Ge₄SSe₂Te in Pm, monoclinic by DFT (LDA) (remark: doubtful: it includes the strain energy of another functional's geometry) -> E_form -0.18 eV/atom
SnZnAg₆ in Pmm2, orthorhombic, at 10 GPa by DFT-PBEsol -> electronic DOS in a window of about ±0.2 eV centered on the Fermi energy 0.304 states/eV per atom
SnMn₂NiO₆ in R3, rhombohedral, biaxially strained by +3% in the (0001) plane, cell otherwise fixed by HSE03 -> calculated band gap 0.52 eV
TiS₂ in P-3m1, trigonal, uniaxial [11-20] strain of +1.5% by DFT (LDA) -> mean Fermi speed 3.434 10⁵ m/s, energy relative to the unstrained structure 1.839 meV/atom, σ_uniaxial (tensile > 0) 2.271 GPa